Calculated properties

Task: estimate the HSE06 result for HfFe5 in F-43m (biaxially strained by +1% in the (001) plane).
Answer: computed band gap E_g 0.00 eV

Task: estimate the HSE06 result for AuCuIn2 in P-6m2.
Answer: computed band gap E_g 0.00 eV

Q: What does DD-r2SCANH give for C3ClN in P21/m (at 3 GPa)?
A: The computed band gap E_g is 5.66 eV.

Task: estimate the PBEsol result for NaTiPO5 in C2/c (in the NaZrPO5 lattice).
Answer: computed band gap E_g 2.48 eV

Q: What does r2SCAN give for Lu2Mo2C3 in C2/m (biaxially strained by +1.5% in the (001) plane)?
A: The computed band gap E_g is 0.00 eV.

Q: What does HSE06 give for ordered Cs0.5Rb0.5Na2As in Pmm2?
A: The computed band gap E_g is 0.64 eV.

Q: What does HSE06 give for W4MoGe3 in I4/mcm (in the Nb4MoGe3 lattice)?
A: The computed band gap E_g is 0.00 eV.

Q: What does PBEsol give for TiMoSi6C8 in R3m (under 15 GPa)?
A: The computed band gap E_g is 0.00 eV.

Q: What does r2SCAN+D3(BJ) give for C2H6Se6 in P21/c (at 6 GPa)?
A: The computed band gap E_g is 0.00 eV.

Q: What does PBEsol give for Ru3Co2 in I4/mmm (ε_[001] = +1.2%, uniaxial)?
A: The computed band gap E_g is 0.00 eV.

Task: estimate the M06-SX result for ordered Hf0.75Zr0.25O2 in P-42m.
Answer: computed band gap E_g 6.68 eV

Task: estimate the HSE06 result for Sn3PbO8 in Immm.
Answer: computed band gap E_g 1.87 eV

Task: estimate the BLYP result for TlFeCl6 in R-3 (magnetic moments in a 120° spiral).
Answer: computed band gap E_g 0.40 eV

Task: estimate the LDA result for K2GeBr6 in I4/m.
Answer: computed band gap E_g 0.97 eV

Task: estimate the HSE06 result for Al7P4Sb3 in R3 (biaxially strained by -1% in the (11-20) plane).
Answer: computed band gap E_g 1.77 eV

Q: What does HSE06 give for ordered In0.5Al0.5P0.5As0.5 in P3m1 (ε_[1-100] = -3%, uniaxial)?
A: The computed band gap E_g is 1.37 eV.

Q: What does HSE06 give for ScTiNi4Al2 in P-6m2?
A: The computed band gap E_g is 0.00 eV.

Task: estimate the HSE06 result for BaAg2SiO3Se in Cmm2 (biaxially strained by -1% in the (100) plane).
Answer: computed band gap E_g 1.44 eV

Task: estimate the r2SCAN result for ordered AlP0.4As0.6 in I-4m2 (under 4 GPa).
Answer: computed band gap E_g 1.68 eV

Task: estimate the HSE12 result for Lu3ScGe4 in Cm (-1% biaxial strain in the (010) plane).
Answer: computed band gap E_g 0.00 eV

Task: estimate the vdW-DF-cx result for Fe2MnPd in Fm-3m (under 10 GPa).
Answer: computed band gap E_g 0.00 eV

Q: What does MS-PBEl give for Co4AuSn5 in P4/mmm (in the Co4AuGa5 lattice)?
A: The computed band gap E_g is 0.00 eV.

Q: What does r2SCAN+D3(BJ) give for Hf3Zr2VN6 in P3m1?
A: The computed band gap E_g is 0.00 eV.

Task: estimate the PBEsol result for Sr2ScNbO6 in I4/m.
Answer: computed band gap E_g 3.06 eV